alpha-cristobalite SiO$_{2}$ (101) surface carrying 4.9 × 10¹⁴ single silanols/cm², band of the Si-O stretch of OH bonded to Si (mixed with the bend of OH bonded to Si; motion of the slab's own bonds; 10 modes per cell) at the reacting site before the step O-H* + MoOCl4 → O-MoOCl3* + HCl, 1.6 nm² surface cell; rev-vdW-DF2 (remark: not checked against measurements); IR intensity per cell with the field normal to the surface 710 km/mol